At the DFT (r2SCAN) level, interstitial Pt in diamond cubic Si [Fd-3m] (net spin 1 μB at charge +1 and 0 μB at charge 0) (remark: one charge would lose its carrier to a band; depends on the cell's size; this method missed its lab check) shows an E(+1/0) - E_VBM of -0.07 eV and an E_CBM - E(+1/0) of 0.85 eV. According to r2SCAN ΔSCF on r2SCAN+rVV10 geometries, an N atom (in FN; bonded to F, and to Pt of the surface) of reacted NF3 (split into FN (on Pt) and 2 × F (on Pt)) on clean (111) surface of platinum (θ = 0.94 nm⁻²) (remark: its lab check passed, but had no case like this; other products may be lower) has a N 1s binding energy (referenced to the Fermi level, calibrated to one measured line) of 398.18 eV. According to hybrid DFT (HSE06), the Ti-Sc pair (TiHf–ScHf) in ordered Hf₀.₅Zr₀.₅O₂ [Pc, monoclinic] (polar orthorhombic phase, Hf and Zr in alternate (001) planes, charge 0, spin 1/2, about C1 symmetry, nucleus: Sc with 7 O at 2.10 to 2.32 Å, part of the defect, 2.16 Å from the atom with the most spin) (remark: not checked against measurements; a lower, rearranged state exists; the sign means little, as η is near 1) has a ⁴⁵Sc quadrupolar coupling constant C_Q of -9.21 MHz and an EFG asymmetry parameter η of 0.96. At the r2SCAN on HSE06 geometries level, the Ta-Ba pair (TaHf–BaHf) in baddeleyite-type HfO₂ (charge 0, spin 1/2, about C1 symmetry, nucleus: Hf with 7 O at 2.03 to 2.23 Å, 2.16 Å from the atom with the most spin) (remark: this charge is never the stable one) shows a N↑ − N↓ in the atom's Voronoi cell of -0.007 electrons. According to RPBE//r2SCAN+rVV10, the etch step (*NH)2(*O)Si(OH) + H2O(g) → (*NH)2Si(OH)2 + *OH (H2O breaking the Si-O back bond) on amorphous Si2N2O with 1.7 NH2, 3.4 OH and 3.4 NH per nm² (at the Si that starts bonded to O at 1.62, O at 1.66, N at 1.70 and N at 1.73 Å, whose 1.66 Å bond breaks, 1.18 nm² cell) (remark: not checked against measurements; one patch of a glass that a learned potential made; one site of one small amorphous model; the surface is metastable, as it has a lower form) has an energy of adsorption before reaction (negative = favourable) of -0.28 eV. According to HSE06 ΔSCF on r2SCAN+rVV10 geometries, a C atom (bonded to 2 H, C and S) of intact adsorbed EtSH on bare zinc-blende ZnS(110) (θ = 0.82 nm⁻²) (remark: not checked against measurements) has a ΔBE(C 1s) relative to C bonded to 2 H, C and S in gaseous C2H5SH of -0.40 eV. At the DFT (r2SCAN) level, a free-standing [010] nanowire (d = 0.57 nm) of PdSi [Pnma, orthorhombic] (Pd₃Si₃ per period, 6 atoms in total) (remark: this method missed its lab check on elements' work functions; counted from a Fermi level inside its gap) shows a work function of 4.73 eV. According to PBEsol on r2SCAN geometries, an extra Fe atom in amorphous InGaZnO4 (charge +3, Fermi level at mid-gap, mean over cells' lowest sites) (remark: not checked against measurements; a learned potential made the glass) has a solution energy with respect to elemental bulk Fe of -1.94 eV and an E_sol (ref. free Fe atom) of -7.60 eV. According to DFT (r2SCAN), the H-vacancy pair (Hᵢ–V_B) in h-BN (at the experimental lattice parameters, charge state -2) has a Bader atomic charge at a single B site (distance to defect centre: 2.7 Å) of 2.21 e, a Bader atomic charge at a single N site (distance to defect centre: 2.7 Å) of -2.22 e, a Bader atomic charge at a single B site (distance to defect centre: 2.8 Å) of 2.22 e, a Bader atomic charge at a single N site (distance to defect centre: 2.8 Å) of -2.22 e, a Bader atomic charge at a single N site (distance to defect centre: 3.0 Å) of -2.20 e and a Bader atomic charge at a single B site (distance to defect centre: 3.0 Å) of 2.24 e. At the hybrid DFT (HSE06) level, the Ge-Be pair (GeC–BeC) in cubic diamond (C) (charge -1, spin 1/2, about C3v symmetry, nucleus: Ge with 3 C at 1.80 Å and 1 Be at 1.88 Å, part of the defect and with the most spin) (remark: the isotropic part lacks core polarization) shows a principal HFCC A(⁷³Ge), smallest in magnitude of -260 MHz, a principal HFCC A(⁷³Ge), intermediate in magnitude of -260 MHz and a principal component of A(⁷³Ge) with the largest absolute value of -339 MHz. According to HSE06-D3(BJ)//r2SCAN+rVV10, the etch step *Zn + *OH + HF(g) + NH3(g) → *Zn-F + H2O(g) + NH3(g) (HF turning OH into H2O, with NH3 as the proton's relay, with its F going to Zn) on amorphous InGaZnO4 with 6.9 OH per nm² (1.16 nm² cell) (remark: not checked against measurements; a better way to the gas may need less; a higher saddle may lie on the way; one patch of a glass that a learned potential made; the saddle covers only a later part of the step; the surface is metastable, as it has a lower form) has an overall barrier height with desorption, max(E_j − E_i) for state j after state i of 1.99 eV. At the r2SCAN+rVV10 with HSE06 band edges level, an I substitutional on Sb (ISb) in ordered AlSb₀.₇₅As₀.₂₅ [P-43m, cubic] (ordered phase of the alloy) (remark: a charge may not be stable; such peaks were too low in GaN) shows a peak photon energy emitted if hole capture by the +1 charge state is radiative of 0.61 eV. According to r2SCAN on r2SCAN+rVV10 geometries, an N atom (bonded to 2 H and N, and to Ga of the surface) of intact adsorbed N2H4 on bare In0.5Ga0.5As(110) (coverage 0.69 per nm²) (remark: the alloy is an ordered stand-in) has a ground-state q_Bader(N) of -0.89 e, a Bader charge of N with the core hole (hole charge included) of -1.01 e and a ΔN_Bader of the adsorbate (core-hole state minus ground state, overestimates charge transfer) of 0.33. According to binary-encounter-Bethe (BEB) theory on G0W0 levels//ωB97X-D3(BJ), gaseous InMe2(O2CH) (name: (formato)dimethylindium) (remark: this method missed its lab check) has a peak value of the total electron ionisation cross-section Q_ion of 15.9 Å². According to hybrid DFT (HSE06), a Ru interstitial (Ruᵢ) in ordered Ga₀.₇₅Al₀.₂₅P [P-43m, cubic] (ordered phase of the alloy) (remark: a lower state may be missing; less sure for a partly filled d or f shell; this method missed its lab check) has an E(+2/+1) - E_VBM of 0.58 eV, an E_CBM - E(+2/+1) of 1.71 eV, an E(+1/0) - E_VBM of 1.07 eV and an E_CBM - E(+1/0) of 1.21 eV. At the r2SCAN+rVV10 level, a loss peak (mostly the O-H stretch of OH bonded to Hf; the higher in wavenumber of 2 such) in the infrared difference spectrum (after less before, reacting groups only, field normal to the surface, 20 cm-1 line width) of the step Hf-O-H* + TiCl4 → Hf-O-TiCl3* + HCl (earlier: HfCl4 binds at O-H and loses Cl as HCl, then H2O replaces the grafted group's Cl with OH, releasing HCl (three times)) on OH-terminated α-cristobalite SiO₂(101) with 4.9 single Si-OH groups per nm² (1.6 nm² supercell) (remark: such values missed their lab check in r2SCAN+rVV10; the product may have lower forms) shows a harmonic frequency of 3928 cm-1.